Computed values

- 4H-SiC, phosphorus substitutional on carbon neighboring a beryllium substitutional on silicon, in its lowest form at each charge: DD-r²SCAN (remark: not checked against measurements) relaxation volume in charge state -1 with the Fermi level at the valence band maximum 9.4 Å^3, relaxation volume for q = -1, E_F at the CBM 8.9 Å^3, formation energy shift per percent of tensile biaxial (001) strain, q = -1, at E_F = E_V -214 meV/%, strain derivative of the defect formation energy for uniaxial stress along [100] (tensile strain positive), charge state -1, E_F at the VBM, minimum over defect orientations -92 meV/%, strain coefficient of the formation energy (tension positive) for uniaxial loading along [100] with free lateral relaxation, most positive over orientations, charge -1, Fermi level at E_V -82 meV/%
- bare (001) surface of monoclinic ZrO2, etch step COF2(g) → COF (on 1 O and 1 Zr) + F (on 2 Zr), with the surface's Zr-O and Zr-O formed, and Zr-O parted (COF2 breaking its C-F bond), 1.07 nm² cell: HSE06-D3(BJ)//r²SCAN+rVV10 (remark: not checked against measurements; the surface is metastable, as it has a lower form) reactant adsorption energy before reaction (negative means binding) -0.56 eV, energy of the product relative to the separated reactants -3.64 eV